DFT results

a T-phase (P42/nmc) HfO2 (110) film with 6 layers of metal ions and vacuum on both sides (indexed on a 3.6 × 3.6 × 5.2 Å cell, 2×1 cell, bare, held to its symmetry) was studied in r2SCAN+rVV10 (remark: not checked against measurements; keeps its phase only while its symmetry is held), where its average bond length in cation layer 1 from the surface (averaged over both surfaces) equals 2.072 Å, its average bond length in cation layer 2 from the surface (averaged over both surfaces) equals 2.138 Å and its average bond length in cation layer 3 from the surface (averaged over both surfaces) equals 2.141 Å.